Simulation summary

With r2SCAN on r2SCAN+rVV10 geometries, we obtain for a surface N atom (bonded to 2 H and Si, and to Hf of the adsorbate; donating an H bond to N; level with the adsorbate-free surface's top heavy atom) beside the adsorbed product of the step N-H* + HfCl4 → N-HfCl3* + HCl on amorphous Si3N4 with NH2 and NH surface densities of 4.3 and 4.3 nm⁻², respectively (coverage 0.86 per nm²) (remark: one small patch, and a learned potential made the glass; the surface is metastable, as it has a lower form; the product may have lower forms) an atoms-in-molecules (AIM) charge on N in the ground state of -1.67 e and a final-state partial charge on N from Bader analysis, including the charge of the core hole of -1.45 e.